Simulation summary

When an In substitutional on Au (In_Au) (5-fold site) in La2Au3AgSi4 (P-4m2, no. 115) (on 1 of 12 sublattice sites) is calculated with SG4, the density of states within about 0.4 eV of the Fermi energy is 0.313 states/eV per atom.
We ran r2SCAN on a Sb substitutional on Cu (Sb_Cu) (site 1 of 2) in CuPtF6 (P-1, no. 2) (on 1 of 6 sublattice sites) and found that its a is 5.052 angstrom, its lattice constant b is 4.951 angstrom, its unit-cell parameter c is 9.831 angstrom, its ⟨dNN⟩ (dopant site, 6-fold coordination) is 2.176 angstrom and its change in average atomic volume is 4.782 %.
When a neutral Rh-on-Hf antisite in Hf3Rh2In3 (P31m) (48-atom cell) is calculated with HISS, the density of states within about 0.4 eV of the Fermi energy is 0.332 states/eV per atom.
We ran HSE06 on a Sb substitutional on S (Sb_S) in stannite-type Cu2ZnSiS4 (on 1 of 16 sublattice sites) (remark: doubtful) and found that its computed largest gap near EF is 1.107 eV, its total magnetization of the cell is 0.000 μB and its maximum local spin moment is 0.000 μB. Experimentally, undoped Cu2ZnSiS4 (wurtz-stannite, Pmn21) has a band gap of 2.97 eV (300 K, indirect).
When SrAu3Ga (P4/nmm) is calculated with r2SCAN (remark: doubtful: two programs disagree under PBEsol), the refractive index at 193 nm is 1.228.
We ran r2SCAN on Eu substituting for Sr (next to 12 Al, 1 Ca and 3 Sr) in Sr3CaAl8 (Cm) (1 in 9) (remark: doubtful: it includes the strain energy of another functional's geometry) and found that its substitution energy is -0.48 eV.
We ran LDA on the (11-20) facet of InB2P2As (P3m1, no. 156) (slab thickness = 7.0 Å) (remark: doubtful: it includes the strain energy of another functional's geometry) and found that its surface energy is 0.64 J m⁻².
We ran vdW-DF3-opt1 on the (101) facet of BaBiS2F (P4/nmm, no. 129) (slab thickness = 11.8 Å) and found that its electron affinity is 4.01 eV.
We ran r2SCAN on Cr substituting for Sn in ilmenite-type ZnSnO3 (R-3) (1 in 8) and found that its total magnetization of the cell is 2 μB and its maximum local spin moment is 1.784 μB.
When the neutral Ca vacancy (V_Ca) in Ca2Rh3Zn (R-3m, no. 166) (cell size N_atoms = 24) is calculated with BEEF-vdW, the density of states within about 0.4 eV of the Fermi energy is 0.986 states/eV per atom.
When Ge3Si6C (Imm2, no. 44) is calculated with MVS (remark: doubtful: the average over energy may be far from the value at the Fermi level itself, and can even change the other way), the density of states within about 0.4 eV of the Fermi energy is 0.038 states/eV per atom.
We ran PBEsol on MgNi3 (P63/mmc, no. 194) and found that its a is 5.140 angstrom, its unit-cell parameter c is 4.109 angstrom, its density is 7.079 g cm⁻³, its average nearest-neighbor distance is 2.484 angstrom and its minimum nearest-neighbour distance is 2.455 angstrom.
When the neutral Al vacancy (V_Al) (site 1 of 2) in Ti5Cu3Al2 (P3m1, no. 156) (40-atom simulation cell, with respect to the elemental phases) is calculated with PBEsol, the formation enthalpy is 2.22 eV.
When Sr2CaGa2P4 (P1, no. 1) is calculated with LDA, the CBM effective mass is 0.38 m_e.
We ran HSE06+D3(BJ) on a two-dimensional crystal of TiSTe (P2/m, no. 10) (thickness of 2 layers) and found that its density of states within about 0.2 eV of the Fermi energy is 0.132 states/eV per atom.
We ran PBEsol on YbPd5 (P6/mmm, no. 191) (remark: doubtful: two programs disagree under PBEsol) and found that its formation enthalpy is -0.42 eV atom⁻¹.
When NbMo2 (I4/mmm, no. 139) is calculated with r2SCAN, the density of states within about 0.2 eV of the Fermi energy is 0.442 states/eV per atom and the ⟨vF⟩ is 8.012 10⁵ m/s.
When the (100) facet of V5Si (Cmmm, no. 65) (slab thickness = 6.1 Å) is calculated with MVS, the density of states within about 0.2 eV of the Fermi energy is 1.039 states/eV per atom.
We ran MS-PBEl on P substituting for C (site 3 of 3) in Ta3Mo5C4N4 (Cm) (1 in 8) (remark: doubtful: it includes the strain energy of another functional's geometry) and found that its substitution energy is 1.00 eV.
When an Au substitutional on Ir (Au_Ir) (site 3 of 3) in Ca2Ir5B4 (Fmmm, no. 69) (on 1 of 15 sublattice sites) is calculated with r2SCAN, the substitution energy is 1.74 eV.
When the (110) facet of Pd8Ag (I4/mmm, no. 139) (slab thickness = 11.7 Å) is calculated with OFR2 (remark: doubtful: it includes the strain energy of another functional's geometry), the surface energy is 1.84 J m⁻².
When Sr2TeSeV4O16 (C2/m, no. 12) is calculated with PBEsol, the volume is 15.0 Å³/atom.
We ran PBEsol on a Zr substitutional on Au (Zr_Au) in Pd2Au (I4/mmm, no. 139) (on 1 of 9 sublattice sites) (remark: doubtful) and found that its substitution energy is -3.63 eV.
We ran optPBE-vdW on a sheet of Zr3TaTe8 (R-3m) (1 layer) and found that its computed energy gap is 0.00 eV.
When an I substitutional on S (I_S) (site 6 of 7) in ordered NbWS3.5Se0.5 (P1, no. 1) (on 1 of 28 sublattice sites) is calculated with rVV10, the density of states within about 0.4 eV of the Fermi energy is 0.481 states/eV per atom.
When the (110) facet of Hf2MoRu (P4/mmm, no. 123) (slab thickness = 6.8 Å) is calculated with HSE06, the work function Φ is 4.32 eV.
We ran PBEsol on a Ca substitutional on Zr (Ca_Zr) in ZrGeO4 (I41/a, no. 88) (on 1 of 4 sublattice sites) and found that its computed largest gap near EF is 3.815 eV and its computed energy separation between the highest filled and lowest empty states is 0.000 eV.
We ran r2SCAN on a Pd substitutional on Ni (Pd_Ni) (site 3 of 3) in PtNi3O6 (R3, no. 146) (on 1 of 12 sublattice sites) and found that its a is 5.012 angstrom, its unit-cell parameter c is 13.58 angstrom, its ⟨dNN⟩ (dopant site, 6-fold coordination) is 2.032 angstrom and its change in average atomic volume is 1.501 %.
When the (100) facet of Hf5N4 (I4/m, no. 87) (slab thickness = 14.2 Å) is calculated with PBEsol, the surface energy is 2.35 J m⁻².
When In substituting for Pb in SrCaPb (Pnma) (1 in 8) is calculated with r2SCAN, the a is 8.439 angstrom, the lattice constant b is 5.243 angstrom, the unit-cell parameter c is 9.713 angstrom, the ⟨dNN⟩ (dopant site, 9-fold coordination) is 3.479 angstrom and the change in average atomic volume is 0.237 %.
When a Ge substitutional on As (Ge_As) (site 1 of 2) in ordered AlP0.375As0.25Sb0.375 (Cm, no. 8) (on 1 of 4 sublattice sites) is calculated with r2SCAN, the computed largest gap near EF is 0.858 eV and the computed energy separation between the highest filled and lowest empty states is 0.000 eV.
We ran HSE06 on BaPdN (P42/mmc, no. 131) and found that its density of states within about 0.4 eV of the Fermi energy is 0.355 states/eV per atom.